Calculated properties

formula  symmetry  case  theory  remark  result
Sr3In4Pb  Cmcm  r2SCAN structure, axes a < b < c  r2SCAN meta-GGA  -  average Fermi velocity 5.12 ×10⁵ m/s
amorphous InGaZnO4 (cooled at 3 K/ps)  -  O atom (bonded to 2 In, 1 Ga and 1 Zn; 3.77 Å from the defect) at an O vacancy holding one H (charge +1; as H on metal; the missing O was bonded to 1 In, 1 Ga and 2 Zn; nearest metals Zn at 1.7 Å, Zn at 1.8 Å, Ga at 2.1 Å, In at 3.0 Å and Zn at 3.2 Å)  r2SCAN meta-GGA  such values missed their lab check; a learned potential made the glass; includes a lasting rearrangement of the glass  ¹⁷O quadrupole coupling constant (C_Q) -1.45 MHz; EFG tensor asymmetry 0.79
bare Ru(0001) surface  -  reaction RuCpEt(CO)2 → Ru(C5H5)Et(CO)* + CO* (RuCpEt(CO)2 = dicarbonyl(cyclopentadienyl)(ethyl)ruthenium) at a full inhibitor layer of acetylacetone (enol) (bound by Hacac → C5H7O2* + ½ H2; 2.5 per nm²), surface cell area 1.57 nm², p = 10 Pa  transition-state theory on r2SCAN+rVV10  not checked against measurements; from a constrained structure, not a true saddle; the inhibitors move aside, over an unknown barrier; the product can fall back, so it assumes a further step that takes 1 s; with estimated vibrations  log10 of the net rate per site in s⁻¹ at 150 °C, ignoring competing reactions -15.3; log10 of the net rate per site in s⁻¹ at 250 °C, ignoring competing reactions -15.2; log10 of the net rate per site in s⁻¹ at 350 °C, ignoring competing reactions -15.1
beta-Si3N4  P63/m  Rh on Si's site, net spin 0 μB at charge -3 and 1 μB at charge -4  DD-r2SCAN  one charge is never the lowest (negative U); the spin is unsure; an unsure charge correction; such barriers missed their lab check, and real ones can be far lower  ΔEb for electron capture, q = -3 (classical, from potential energy curves along the configuration coordinate) 0.23 eV; electron capture barrier from Marcus theory (initial charge state -3) 0.11 eV
gaseous ZrH4  -  name: zirconium tetrahydride  binary-encounter-Bethe (BEB) theory on Hartree-Fock orbitals with an ωB97M-V threshold  not checked against measurements; Hartree-Fock's electronic state may differ from DFT's  Maxwell-averaged electron ionisation rate coefficient ⟨σv⟩ at Te = 2 eV 2.6e-16 m³/s; Maxwell-averaged electron ionisation rate coefficient ⟨σv⟩ at Te = 3 eV 2.2e-15 m³/s; Maxwell-averaged electron ionisation rate coefficient ⟨σv⟩ at Te = 5 eV 1.4e-14 m³/s; Maxwell-averaged electron ionisation rate coefficient ⟨σv⟩ at Te = 10 eV 6.2e-14 m³/s
initially clean bixbyite In2O3(111) after adsorption of 10.1 HBr/nm²  -  periodic surface cell, 1.78 nm² in area  r2SCAN+rVV10  a rebuilt layer, which a real surface needn't reach; from a provisional projection  back-bond strength as mean ICOHP before modification, O–In bonds that stay intact at surface O bonding to 1 added H -3.97 eV; final-state average ICOHP of the unbroken back bonds to In of surface O atoms having 1 added H neighbours -3.20 eV
Co2Al9  P21/c  -  r2SCAN+rVV10//rev-vdW-DF2  -  heat of formation at 298 K from harmonic phonons -0.281 eV/atom
amorphous Al2O3 with 0.9 HCl nm⁻² adsorbed on the clean surface  -  periodic surface cell, 1.11 nm² in area  RPBE//r2SCAN+rVV10  a rebuilt layer, which a real surface needn't reach; one patch of a glass that a learned potential made  ΔE_vac vs. the unmodified surface (referenced to the potential deep in the slab) 0.30 eV
interstitial H near SiO2 on the (0001) and (000-1) faces of 4H-SiC  -  2.4 Å into the 4H-SiC from interface 2, the C face, (000-1), of 4H-SiC against SiO2, bonded to 1 C + 1 Si at charge +1, bonded to 1 C at charge -1  TASK  one site in one model; the same calculation in HSE06 missed its lab check  Fermi level above the 4H-SiC VBM at which charge states 0 and -1 have equal formation energy 1.74 eV
diamond cubic Si  -  defect pair of an interstitial H atom and substitutional Au, total magnetic moment 2 μB for q = 0 and 1 μB for q = -1  r2SCAN meta-GGA  the spin is unsure; one vibration describes it poorly; such values missed their lab check  SHR in charge state 0, from the geometry of charge state -1 6.3; effective vibrational energy ħΩ of the charge 0 state along the 0/-1 configuration coordinate 22 meV; SHR in charge state -1, from the geometry of charge state 0 8.4; effective vibrational energy ħΩ of the charge -1 state along the 0/-1 configuration coordinate 15 meV; 0 K emission peak width (FWHM) for capture of a CBM electron by the 0 charge state 0.05 eV; photoluminescence linewidth at 0 K for recombination of a valence-band hole with the defect in charge state -1 0.05 eV
gas-phase dissociative ionization e⁻ + HMe-amd → CH3NCCH3 + NHMe⁺ (rearranged) + 2 e⁻  -  parent molecule: N,N'-dimethylacetamidine  r2SCAN-D4//ωB97X-D3(BJ)  -  thermochemical onset at 0 K 9.83 eV
antipolar orthorhombic (Pbca) Hf0.5Zr0.5O2 with Gd on 6.25% of the cation sites and compensating vacancies on 1.56% of the O sites  -  clamped to the polar phase's (111) plane at -3% biaxial strain, in its own lowest orientation, one quasi-random Hf15Zr15Gd2O63 cell  r2SCAN+rVV10  -  ECN of O 3.4; mean bond length at O sites 2.121 Å
gaseous In(C5Me5)Me2  -  name: dimethyl(pentamethylcyclopentadienyl)indium  ωB97M-V without VV10//ωB97X-D3(BJ)  -  permanent electric dipole moment 0.86 D
amorphous SiO2 with 4.1 OH per nm²  -  reaction [C6H4N3]* + HfCl4 → Cl* + [C6H4N3]HfCl3 at a full inhibitor layer of benzotriazole (bound by benzotriazole + OH* → C6H4N3* + H2O; 2.1 per nm²), 1.45 nm² cell  r2SCAN+rVV10  not checked against measurements; one patch of a glass that a learned potential made; the slab has a lower form  reaction energy to the adsorbed products, relative to the separated reactants -0.22 eV; E(separated products) − E(separated reactants) 0.57 eV
Sb substituting for Si at the (131) twin boundary in C54 TiSi2  -  one solute atom per 0.73 nm², with a the shortest axis and c the longest  RPBE  not checked against measurements  solute-induced change in the work of separation per solute atom in the Rice-Wang model, lowest-energy site on either fracture surface (negative = embrittling) -1.63 eV
clean Ge(001)-2×1, with its top layer of Si  -  reaction GeH4(g) → GeH3* + H* (dissociative adsorption) at the two atoms of one dimer (bare Si and bare Si), 2.56 nm² cell  HSE06-D3(BJ)//r2SCAN+rVV10  not checked against measurements  binding energy before reaction (negative if bound) -0.56 eV; overall reaction energy, from the separated reactants to the product -2.45 eV